1. alpha-Ti₃C₂Si: DFT (LDA) density of states within about 0.4 eV of the Fermi energy 0.301 states/eV per atom
2. ScGaO3 in C2/m: DFT (r2SCAN) shortest interatomic distance involving Ga 1.858 Å
3. NaW₇ in P4̄m2, under biaxial strain of -3% in the (110) plane: DFT-PBE cell volume per atom 16.1 Å^3/atom
4. HfZr₃O₈ in C2/c: DFT-PBE cell volume per atom 11.5 Å^3/atom
5. ZrHfP₂Cl₂, isolated sheet: hybrid DFT (HSE06) (remark: doubtful) electron affinity (EA) 4.36 eV
6. Co₃Fe in C2/m: DFT-PBE density of states within about 0.2 eV of the Fermi energy 0.920 states/eV per atom, avg. Fermi velocity vF 3.072 10⁵ m/s, spin polarization around the Fermi energy -66.03 %, highest spin magnetic moment among all atomic sites 2.559 μB
7. Si₂GeN₄ in P2₁/m: r2SCAN+D3(BJ) (remark: doubtful: it includes the strain energy of another functional's geometry) E_f -1.00 eV per atom
8. Ti₄VCN₄ in Immm, under biaxial strain of -1.6% in the (001) plane: GFN1-xTB (tight binding) E_strain 6.130 meV/atom, average in-plane stress (σxx + σyy)/2 (tensile > 0) -7.287 GPa